First-principles data

* monoclinic ZrO2, substitutional Ru on the Zr site (RuZr), charge 0, spin 1, about C1 symmetry, nucleus: Ru with 6 O at 1.89 to 2.17 Å, part of the defect and with the most spin: DD-PBE0 on HSE06 geometries (remark: not checked against measurements) CQ(¹⁰¹Ru) 180 MHz
* amorphous ternary oxide containing indium and zinc in a mole ratio of 5 to 1, O atom (bonded to 3 In; 3.25 Å from the defect) at interstitial H (charge +1; as a hydroxyl; nearest metals In at 2.6 Å, In at 2.8 Å, In at 2.9 Å, In at 2.9 Å and In at 3.1 Å): DFT (r2SCAN) (remark: such values missed their lab check; a learned potential made the glass) ¹⁷O quadrupole coupling constant (C_Q) 3.81 MHz, EFG tensor asymmetry 0.38
* fluorinated (-111) surface of monoclinic HfO2 with 18.3 fluorine atoms per square nanometer, recoil ejection of HfF from the surface, outward-normal kick to the whole HfF group incl. shared ligands, 4 Hf-O, 3 Hf-F and 1 F-Hf bonds to the surface, Hf 2.72 Å below the highest atom, 1.31 nm² cell, 0 K: r2SCAN molecular dynamics (remark: not checked against measurements) estimated outward kinetic energy Ek retained by HfF2O after ejection by a recoil of 27.91 eV 7.15 eV
* amorphous Ga-Zn oxide (Ga:Zn = 1:5), Zn atom (bonded to 5 O; 3.92 Å from the defect) at an O vacancy (charge +2; the missing O was bonded to 4 Zn; nearest metals Zn at 2.1 Å, Zn at 2.4 Å, Zn at 2.6 Å, Zn at 3.0 Å and Ga at 3.2 Å): DFT (r2SCAN) (remark: such values missed their lab check; a learned potential made the glass; includes a lasting rearrangement of the glass) QCC C_Q for Zn-67 -15.0 MHz, EFG tensor asymmetry 0.88
* O2 on clean Cu(110), adsorbed without dissociation, 0.93/nm²: r2SCAN+rVV10 (remark: at best metastable, as a reacted form is lower in r2SCAN+rVV10) E_def,surf 0.18 eV, adsorbate distortion energy 2.18 eV, interaction energy between the deformed adsorbate and the deformed surface -4.28 eV, non-local dispersion part of the adsorption energy -0.17 eV, change in zero-point energy upon adsorption 0.02 eV, maximum harmonic frequency of the adsorbate 463 1/cm
* reactant-side complex (gas-phase ligand exchange, CoCl2 + SiH(CH3)3 → CoHCl + SiCl(CH3)3), S = 3/2: PW6B95-D3(BJ)//ωB97X-D3(BJ) (remark: not checked against measurements) H(298 K) − ΣH(free reactants, 298 K) -57.3 kJ/mol
* bare GaN(10-10) surface, N atom (in C4H13N2Si; bonded to 2 C and Si) of reacted SiH(NMe2)3 (split into C4H13N2Si (on Ga and N) and C2H6N (on Ga)), adsorbate coverage of 1.01 per nm²: r2SCAN ΔSCF on r2SCAN+rVV10 geometries (remark: not checked against measurements; other products may be lower) N 1s binding energy shift with respect to N bound to 2 C and one Si in gaseous tris(dimethylamino)silane -0.05 eV, N 1s core-level shift in the initial-state approximation, referenced to N bonded to 2 C and Si in gaseous HSi(NMe2)3 1.16 eV, final-state component of the N 1s XPS shift relative to N with 2 C and Si neighbors in gaseous tris(dimethylamino)silane -1.21 eV
* (111) superlattice composed of the perovskites SrTiO3 and CaHfO3, alternating 3 and 1 cation layers, stress-free, SG R3 (No. 146), pseudocubic a ≤ b ≤ c: DFT (LDA) (remark: the same calculation in r2SCAN+rVV10 missed its lab check; the cell is polar, so this may be a frozen ferroelectric's response; omits the quantum motion that keeps real SrTiO3 non-polar) soft-mode fraction of the ionic dielectric constant along b 0.30
* amorphous HfAl2O5, one H2 molecule: r2SCAN+rVV10 (remark: not checked against measurements; a learned potential made the glass; for the intact gas, which may also react with the glass) median over 5 cells of the minimum solution energy (relative to the free gas, negative if bound) 0.24 eV, dissolution energy at the most favorable site including zero-point energy (referenced to the free gas, negative for binding, median across 5 cells) 0.42 eV
* (001)Si/SiO2 structure (model no. 3), O atom (bonded to 2 Si at 1.61 to 1.62 Å with an angle of 155°; 4.1 Å from the defect's centre; 0.3 Å into the amorphous SiO2 from the interface) at a Si vacancy with added 3 H (charge 0; spin moment 1 μB; 3.3 Å into the Si from the interface) in a stack: PBEsol ΔSCF on HSE06 geometries (remark: atoms' shifts narrowly missed their lab check; one small model of the interface; the mean of any spin-split line) O 1s BE shift vs. the same atom without the defect 0.02 eV
* amorphous ternary oxide containing indium and gallium in a mole ratio of 1 to 2, Ga atom (bonded to 4 O at 1.83 to 1.94 Å), non-defective cell, melt-quench realization 5: r2SCAN with semicore states (remark: such values missed their lab check; a learned potential made the glass) C_Q (e²qQ/h) of ⁷¹Ga -23.0 MHz
* TiAl3 in I4/mmm, K on Ti's site: DFT (r2SCAN) q_Bader(K) 0.45 e, local magnetic moment on K 0 μB, relaxation volume ΔV_rel 20.3 Å3, shortest K-Al interatomic distance 2.82 Å